First-principles data

## Nb7Ta2 (C2/m)
PBEsol results
remark: without LO-TO splitting
maximum zone-center phonon frequency (no LO-TO splitting): 203 cm-1

## InAgCa2(001) surface (Pmma), 10.5 Å thick layer
r2SCAN results
work function φ: 3.40 eV

## ordered AlP0.5As0.25Sb0.25(11-20) surface (P3m1), 10.0 Å thick layer
HSE06 results
calculated band-gap energy: 1.66 eV

## Ga5NPAs3(010) surface (Cm), 3.8 Å thick layer
HSE06 results
electron affinity: 3.21 eV